Q: What does PBEsol ΔSCF on r²SCAN+rVV10 geometries give for a surface Si atom (bonded to 4 Ni, and to C of the adsorbate; 0.2 Å above the adsorbate-free surface's top heavy atom) beside reacted CF2 (split into CF (on Ni and Si) and F (on Si)) on pristine (010) facet of Pnma NiSi (smallest lattice constant b) (0.89 nm⁻² coverage) (remark: its lab check passed, but had no case like this; the thin slab distorts; the surface is metastable, as it has a lower form; other products may be lower)?
A: The core-level Si 2p3/2 binding energy (from the Fermi level, calibrated to one measured line) is 99.33 eV and the core-level Si 2p3/2 binding-energy shift (relative to the substrate's own line) is -0.43 eV.